DFT results

When the silver osmium fluoride AgOsF6 [R-3] is calculated with r²SCAN, the shear modulus is 6 GPa and the Young's modulus is 16 GPa.

When the lithium zinc oxide Li6Zn5O8 [Pmm2] is calculated with r²SCAN, the formation energy is -1.79 eV/atom.

We ran r²SCAN on the Ru-Rh-Ga compound RuRhGa2 [Fm-3m] and found that its density is 10.61 g/cm³, its energy above competing phases is -16 meV/atom, its cohesive energy is 4.93 eV/atom and its states at Fermi level is 0.25 per eV per atom.

When the potassium lead sulfide K2Pb2S3 [P21/m] is calculated with PBEsol, the formation energy is -0.76 eV/atom.

We ran r2SCANh on LuGaTeO6 [P312] and found that its calculated band gap is 4.96 eV.

When Er7Os2Po2 [Imm2] is calculated with r²SCAN, the volume is 26.7 Å³/atom.

When the strontium gallium molybdenum oxide Sr2GaMoO6 [R-3] is calculated with r²SCAN, the largest atomic moment is 0.54 μB, the magnetisation is 0.10 T, the size of the spin polarisation at Fermi level is 100 % and the lead of parallel spins over the best other order is 15 meV per magnetic atom.

When CoB2O4 [Pc] is calculated with r²SCAN, the formation energy is -2.14 eV/atom.

When Mn3Rh4Ge [I4/mmm] is calculated with r²SCAN, the formation energy is -0.54 eV/atom.

When the Cs-Tl-Bi compound Cs2Tl2Bi [I4/m] is calculated with PBE, the volume is 52.7 Å³/atom.

When the tantalum iodide TaI5 [P63/mmc] is calculated with optB86b-vdW, the magnetic moment is 0.00 μB/atom.

When the barium gold tin selenide BaAu2SnSe4 [I222] is calculated with HSE06, the calculated least direct gap is 1.23 eV.